1. GaInP2 [Cm, no. 8], (010) facet, thickness t = 10.0 Å: DFT-PBEsol surface energy 0.75 J m⁻²
2. AsBi2O10PPb2 [P1, no. 1]: MACE-MPA-0 (machine-learned potential) volume per atom 16.6 Å3/atom
3. NaO4Ti2 [Fd-3m, no. 227], neutral Ti vacancy (V_{Ti}), 28-atom supercell, referenced to the pure elements: DFT-r2SCAN E_f 3.22 eV
4. C3Hf4 [R-3m, no. 166], (10-11) facet, thickness t = 11.3 Å: DFT-r2SCAN density of states within about 0.2 eV of the Fermi energy 0.612 states/eV per atom